DFT results

Calculations on perovskite SrTiO<sub>3</sub> with 4 Sr replaced by Ba and 4 Ti by Zr in a supercell of 8 formula units (one quasi-random cell, stress-free, space group P1, pseudocubic axes a ≤ b ≤ c) with LDA (remark: not checked against measurements; omits the quantum motion that keeps real SrTiO3 non-polar; includes local shifts around the defects) yield a polar displacement parallel to a averaged over titanium sites of 0.052 Å, an average b-axis polar displacement of titanium atoms of 0.109 Å and an average Ti polar off-centering along c of 0.062 Å.

Calculations on a rutile TiO<sub>2</sub> supercell (24 formula units) containing 1 oxygen vacancy and 2 In substituting for Ti (lowest arrangement found, stress-free, space group P1, the ideal rutile cell's axes a ≤ b) with r²SCAN+rVV10 (remark: not checked against measurements; the rutile cell can't hold a distortion that may lower it; undoped rutile TiO2 comes out much too soft; includes local shifts around the defects) yield a polar displacement parallel to a averaged over titanium sites of 0.003 Å, an average b-axis polar displacement of titanium atoms of 0.004 Å and an average Ti polar off-centering along c of 0.007 Å.

Calculations on perovskite BaTiO3 with 1 In for Ti and 1 Ta for Ti in 8 formula units (lowest arrangement found, stress-free, space group Cm, pseudocubic axes a ≤ b ≤ c) with r²SCAN+rVV10 (remark: not checked against measurements; includes local shifts around the defects) yield a polar displacement parallel to a averaged over titanium sites of 0.076 Å, an average b-axis polar displacement of titanium atoms of 0.076 Å and an average Ti polar off-centering along c of 0.158 Å.